Calculated properties

Q: What does rev-vdW-DF2 give for the reaction WO2Cl2(g) + 2/3 NH3(g) → W(s) + 1/3 N2(g) + O2(g) + 2 HCl(g) (remark: this method missed its lab check, putting depositions too far uphill)?
A: The reaction energy from total electronic energies is 6.20 eV, the Gibbs free energy change at 200 °C for gaseous reactants and products each at 1 bar is 4.98 eV, the Gibbs free energy change at 300 °C for gaseous reactants and products each at 1 bar is 4.77 eV and the Gibbs free energy change at 400 °C for gaseous reactants and products each at 1 bar is 4.56 eV.